Computed values

The recoil ejection of O from the surface of aminated monoclinic HfO2(001), with 3.8 bridging NH2 and 3.8 bridging OH per nm² (kick along the outward normal to the O atom, which has 3 O-Hf bonds to the surface and lies 2.63 Å below the highest atom, 1.06 nm² cell at 0 K) was studied in r2SCAN molecular dynamics (remark: not checked against measurements; from the kinematics of one elastic head-on hit from behind, so not a sputtering threshold), where its lowest helium-ion bombardment energy capable of producing the threshold recoil equals 18.9 eV, its lowest neon-ion bombardment energy capable of producing the threshold recoil equals 12.2 eV, its lowest argon-ion bombardment energy capable of producing the threshold recoil equals 14.8 eV, its lowest krypton-ion bombardment energy capable of producing the threshold recoil equals 22.4 eV, its lowest xenon-ion bombardment energy capable of producing the threshold recoil equals 31.2 eV and its threshold electron energy for knock-on ejection equals 81.6 keV.
The recoil ejection of Cl from the surface of initially bare α-Al2O3(0001), then modified (added HCl: 0.7 per nm²) (outermost Cl atom with 1 Cl-Al bond to the surface, recoil along the outward surface normal, 1.37 nm² cell, 0 K) was studied in r2SCAN molecular dynamics (remark: not checked against measurements; it probably comes clear as an ion, and the cost of making it neutral is counted; from the kinematics of one elastic head-on hit from behind, so not a sputtering threshold), where its lowest helium-ion bombardment energy capable of producing the threshold recoil equals 18.1 eV, its lowest neon-ion bombardment energy capable of producing the threshold recoil equals 7.12 eV, its lowest argon-ion bombardment energy capable of producing the threshold recoil equals 6.61 eV, its lowest krypton-ion bombardment energy capable of producing the threshold recoil equals 7.88 eV, its lowest xenon-ion bombardment energy capable of producing the threshold recoil equals 9.84 eV and its threshold electron energy for knock-on ejection equals 97.2 keV.
The recoil ejection of Si from the surface of Si₀.₅Ge₀.₅(100)-2×1 passivated with one hydrogen atom per dimer atom (kick along the outward normal to the Si atom, which has 3 Si-Ge and 1 Si-Si bonds to the surface and lies 2.69 Å below the highest atom, 1.22 nm² cell at 0 K) was studied in r2SCAN molecular dynamics (remark: not checked against measurements; it probably has to squeeze past another atom; from the kinematics of one elastic head-on hit from behind, so not a sputtering threshold), where its lowest helium-ion bombardment energy capable of producing the threshold recoil equals 25.9 eV, its lowest neon-ion bombardment energy capable of producing the threshold recoil equals 11.6 eV, its lowest argon-ion bombardment energy capable of producing the threshold recoil equals 11.7 eV, its lowest krypton-ion bombardment energy capable of producing the threshold recoil equals 15.0 eV, its lowest xenon-ion bombardment energy capable of producing the threshold recoil equals 19.5 eV and its threshold electron energy for knock-on ejection equals 128 keV.
The recoil ejection of Mo from the surface of initially clean Mo(110) with 4.8 N atoms added per nm² (kick along the outward normal to Mo, 10 Mo-Mo and 2 Mo-N bonds to the surface, 0.94 Å below the highest atom, 0.84 nm² cell at 0 K) was studied in r2SCAN molecular dynamics (remark: this method missed its lab check on differences between elements' cohesive energies; it probably has to squeeze past another atom; from the kinematics of one elastic head-on hit from behind, so not a sputtering threshold), where its lowest helium-ion bombardment energy capable of producing the threshold recoil equals 66.2 eV, its lowest neon-ion bombardment energy capable of producing the threshold recoil equals 17.7 eV, its lowest argon-ion bombardment energy capable of producing the threshold recoil equals 12.3 eV, its lowest krypton-ion bombardment energy capable of producing the threshold recoil equals 10.2 eV, its lowest xenon-ion bombardment energy capable of producing the threshold recoil equals 10.4 eV and its threshold electron energy for knock-on ejection equals 335 keV.
The recoil ejection of F from the surface of initially bare cubic TaN(100), then modified (N replaced by 3 F: 1.3 per nm²) (outermost F atom with 1 F-Ta bond to the surface, recoil along the outward surface normal, 0.77 nm² cell, 0 K) was studied in r2SCAN molecular dynamics (remark: not checked against measurements; the fragment may still share charge with the slab where its flight was stopped; from the kinematics of one elastic head-on hit from behind, so not a sputtering threshold), where its lowest helium-ion bombardment energy capable of producing the threshold recoil equals 10.6 eV, its lowest neon-ion bombardment energy capable of producing the threshold recoil equals 6.11 eV, its lowest argon-ion bombardment energy capable of producing the threshold recoil equals 6.98 eV, its lowest krypton-ion bombardment energy capable of producing the threshold recoil equals 10.1 eV, its lowest xenon-ion bombardment energy capable of producing the threshold recoil equals 13.8 eV and its threshold electron energy for knock-on ejection equals 50.3 keV.
The recoil ejection of Si from the surface of (111) face of silicon with one fluorine atom bonded to each outermost atom (kick along the outward normal to Si, 4 Si-Si bonds to the surface, 2.36 Å below the highest atom, 1.15 nm² cell at 0 K) was studied in r2SCAN molecular dynamics (remark: this method missed its lab check on differences between elements' cohesive energies; from the kinematics of one elastic head-on hit from behind, so not a sputtering threshold), where its lowest helium-ion bombardment energy capable of producing the threshold recoil equals 29.0 eV, its lowest neon-ion bombardment energy capable of producing the threshold recoil equals 13.0 eV, its lowest argon-ion bombardment energy capable of producing the threshold recoil equals 13.1 eV, its lowest krypton-ion bombardment energy capable of producing the threshold recoil equals 16.8 eV, its lowest xenon-ion bombardment energy capable of producing the threshold recoil equals 21.8 eV and its threshold electron energy for knock-on ejection equals 142 keV.
Within r2SCAN molecular dynamics, the recoil ejection of F from the surface of initially clean Ge(100)-p(2×2) (asymmetric dimers) with 0.8 HF/nm² added (outermost F atom with 1 F-Ge bond to the surface, recoil along the outward surface normal, 1.28 nm² cell, 0 K) (remark: this method missed its lab check on differences between elements' cohesive energies; the fragment may still share charge with the slab where its flight was stopped; from the kinematics of one elastic head-on hit from behind, so not a sputtering threshold) is found to have a lowest helium-ion bombardment energy capable of producing the threshold recoil of 8.92 eV, a lowest neon-ion bombardment energy capable of producing the threshold recoil of 5.13 eV, a lowest argon-ion bombardment energy capable of producing the threshold recoil of 5.87 eV, a lowest krypton-ion bombardment energy capable of producing the threshold recoil of 8.51 eV, a lowest xenon-ion bombardment energy capable of producing the threshold recoil of 11.6 eV and a threshold electron energy for knock-on ejection of 42.6 keV.
The recoil ejection of Sn from the surface of bare rutile SnO2(110) (kick along the outward normal to the Sn atom, which has 5 Sn-O bonds to the surface and lies 1.59 Å below the highest atom, 1.29 nm² cell at 0 K) was studied in r2SCAN molecular dynamics (remark: not checked against measurements; from the kinematics of one elastic head-on hit from behind, so not a sputtering threshold), where its lowest helium-ion bombardment energy capable of producing the threshold recoil equals 122 eV, its lowest neon-ion bombardment energy capable of producing the threshold recoil equals 31.1 eV, its lowest argon-ion bombardment energy capable of producing the threshold recoil equals 20.5 eV, its lowest krypton-ion bombardment energy capable of producing the threshold recoil equals 15.9 eV, its lowest xenon-ion bombardment energy capable of producing the threshold recoil equals 15.5 eV and its threshold electron energy for knock-on ejection equals 545 keV.
The recoil ejection of Rh from the surface of bare Rh(111) (kick along the outward normal to the Rh atom, which has 9 Rh-Rh bonds to the surface and is outermost, 0.75 nm² cell at 0 K) was studied in r2SCAN molecular dynamics (remark: this method missed its lab check on differences between elements' cohesive energies; from the kinematics of one elastic head-on hit from behind, so not a sputtering threshold), where its lowest helium-ion bombardment energy capable of producing the threshold recoil equals 49.8 eV, its lowest neon-ion bombardment energy capable of producing the threshold recoil equals 13.1 eV, its lowest argon-ion bombardment energy capable of producing the threshold recoil equals 8.91 eV, its lowest krypton-ion bombardment energy capable of producing the threshold recoil equals 7.25 eV, its lowest xenon-ion bombardment energy capable of producing the threshold recoil equals 7.28 eV and its threshold electron energy for knock-on ejection equals 267 keV.